According to M05, P_Se (site 5 of 6) in MgCdSe2 (P3m1) (1 out of 24) has a total spin moment per cell of 1 μ_B and a max. atomic spin moment ms of 0.287 μ_B.

At the r2SCAN meta-GGA level, Au_Ti (site 1 of 2) in La4Ti3O12 (R-3) (1 out of 6) shows a total spin moment per cell of 1 μ_B and a max. atomic spin moment ms of 0.354 μ_B.

At the r2SCAN+rVV10 level, Cr substituting for Cu in Cu3N (Pm-3m) (1 in 24) (remark: doubtful: the moment doesn't fit the electron count, so bands are partly filled on this k-mesh) shows a total spin moment per cell of 4.758 μ_B and a max. atomic spin moment ms of 3.207 μ_B.

According to vdW-DF-C09, Cd_Al[0] (site 1 of 2) in CdAl2S3Se (P1) (supercell size: 35 atoms) has a total spin moment per cell of 1 μ_B and a max. atomic spin moment ms of 0.202 μ_B.